DFT results

formula	space group	case	theory	remark	isotropic ¹¹⁹Sn hyperfine coupling a [MHz]	axial ¹¹⁹Sn hyperfine coupling b (A∥ = a + 2b) [MHz]
rutile SnO2	P42/mnm	Fe on Sn's site, charge +1, spin 3/2, about D2h symmetry, nucleus: Sn with 6 O at 2.06 to 2.08 Å, 5.74 Å from the atom with the most spin, mean of 8 alike	HSE	the ground state is unsure; the isotropic part lacks core polarization	-3.15	-0.12
monoclinic ZrO2	P21/c	Sn on Zr's site, charge +1, spin 1/2, about C1 symmetry, nucleus: Sn with 7 O at 2.03 to 2.41 Å, part of the defect, 2.17 Å from the atom with the most spin	PBEsol on HSE06 geometries	the isotropic part lacks core polarization	146	3.54
diamond cubic silicon	-	indium–tin defect pair (In_Si–Sn_Si), charge 0, spin 1/2, about C3v symmetry, nucleus: Sn with 3 Si at 2.52 Å and 1 In at 2.80 Å, part of the defect and with the most spin	PBEsol on HSE06 geometries	the isotropic part lacks core polarization	-146	-189
alpha-quartz SiO2	P3221	Sn on Si's site next to interstitial O, charge +1, spin 1/2, about C1 symmetry, nucleus: Sn with 5 O at 1.88 to 2.24 Å, part of the defect, 2.2 Å from the atom with the most spin	HSE	the isotropic part lacks core polarization	54.7	2.52